Calculated properties

PET-OMat-S (machine-learned potential) predicts that orthorhombic IrPt7 [Cmmm] (-1% biaxial strain parallel to (001)) has a strain energy of 1.964 meV per atom and a half-trace of the in-plane stress tensor (compression negative) of -2.071 GPa.